First-principles data

At the DFT-r2SCAN level, La5NiSn2 (space group Pbam) shows an optical absorption per unit volume of a small spherical particle in water between 400 and 700 nm of 18 μm²/μm³ and an optical absorption per unit volume of a small spherical particle in water between 700 and 1350 nm of 5.7 μm²/μm³.
At the r2SCAN+rVV10 level, Cs2CuCdBr6 (space group I4/mmm) shows an E_form of -1.28 eV per atom.
At the DFT-HSE06 level, C8H10Br2N6Zn (space group P-1) shows a theoretical band-gap energy of 3.80 eV.
At the DFT-r2SCAN level, ErPt2 (space group Fd-3m) shows a main component V_zz of the EFG tensor at Er of 0.00 ×10²¹ V/m².
At the DFT-r2SCAN level, SrCuP2 (space group Cmcm) shows a ⟨V_Bader⟩(Sr) of 17.6 Å3, a ⟨V_Bader⟩(Cu) of 13.2 Å3 and a ⟨V_Bader⟩(P) of 22.1 Å3.
At the DFT-r2SCAN level, Y4C5 (space group Pbam) shows an Y-4d N(E_F) per eV per Y atom of 0.46 and a C-2p N(E_F) per eV per C atom of 0.22.
At the DFT-r2SCAN level, face-centered cubic Pt shows an E_form of 0.00 eV per atom.
At the DFT-r2SCAN level, Ra2AlCmO5 (space group P21/m) shows a CBM effective mass of 0.38 m0.